Task: estimate the Stillinger-Weber (force field) result for Hg$_2$SSe (space group P3m1).
Answer: E − E(Cm ordering) 1.457 meV/atom

Q: What does RPBE+D3 give for AlGaAs$_2$ (space group Cm) (remark: doubtful: it includes the strain energy of another functional's geometry)?
A: The E − E(Cm ordering) is -0.486 meV/atom.

Task: estimate the PBE+D3 result for GaAl2P3 (space group Cmc21) (Cmc21 order with 56% unlike pairs) (remark: doubtful: it includes the strain energy of another functional's geometry).
Answer: E − E(Cm ordering) 0.770 meV/atom

Task: estimate the DFT (PBEsol) result for Ge2Sb2Te5 (space group P-1) (remark: doubtful: the cells may differ in a second way, such as a distortion that only some of them made, so their differences needn't come from the stated change).
Answer: E − E(Cm ordering) 2.039 meV/atom